{"compound": "alpha-quartz SiO2", "space_group": "P3221", "system": "interstitial Si, charge +3, spin 1/2, about C1 symmetry, nucleus: O with 3 Si at 1.72 to 1.78 Å, 1.78 Å from the atom with the most spin", "method": "HSE06", "remark": "this charge is never the stable one", "a_iso(¹⁷O) [MHz]": -59.2, "anisotropic ¹⁷O hyperfine coupling constant b (A∥ = a + 2b) [MHz]": -8.35, "¹⁷O CQ [MHz]": 6.01, "ηQ": 0.10, "N↑ − N↓ in the atom's Voronoi cell [electrons]": 0.054, "s-orbital spin population in the atom's PAW sphere [electrons]": 0.007}
{"compound": "beta-Ga₂O₃", "space_group": "C2/m, monoclinic", "system": "complex formed by Si at the Ga position and a vacant Ga site (SiGa–VGa), charge -1, spin 1/2, on the Ga site with 4 O at a mean 1.84 Å and the Ga site with 4 O at a mean 1.84 Å, about Cs symmetry, nucleus: O with 3 Ga at 1.84 to 1.95 Å, 2.47 Å from the atom with the most spin", "method": "DD-PBE0 on HSE06 geometries", "remark": "this charge is never the stable one", "a_iso(¹⁷O) [MHz]": -10.8, "anisotropic ¹⁷O hyperfine coupling constant b (A∥ = a + 2b) [MHz]": -8.10, "¹⁷O CQ [MHz]": 5.79, "N↑ − N↓ in the atom's Voronoi cell [electrons]": 0.043}
{"compound": "alpha-Al₂O₃", "system": "C at the O position (CO), charge +3, spin 1/2, about C1 symmetry, nucleus: O with 1 C at 1.43 Å and 3 Al at 1.95 to 2.07 Å, 1.43 Å from the atom with the most spin", "method": "DD-PBE0 on HSE06 geometries", "a_iso(¹⁷O) [MHz]": -9.48, "anisotropic ¹⁷O hyperfine coupling constant b (A∥ = a + 2b) [MHz]": -13.0, "¹⁷O CQ [MHz]": -7.79, "N↑ − N↓ in the atom's Voronoi cell [electrons]": 0.065}
{"compound": "monoclinic HfO2", "space_group": "P21/c", "system": "F on O's site next to interstitial F, charge +1, spin 1/2, on the O site with 3 Hf at a mean 2.08 Å, about C1 symmetry, nucleus: O with 1 F at 2.13 Å, 3 Hf at 2.16 to 2.22 Å and 1 O at 2.22 Å, with the most spin", "method": "DD-PBE0 on HSE06 geometries", "remark": "a lower, rearranged state exists", "a_iso(¹⁷O) [MHz]": -63.0, "anisotropic ¹⁷O hyperfine coupling constant b (A∥ = a + 2b) [MHz]": -112, "¹⁷O CQ [MHz]": -11.1, "N↑ − N↓ in the atom's Voronoi cell [electrons]": 0.696}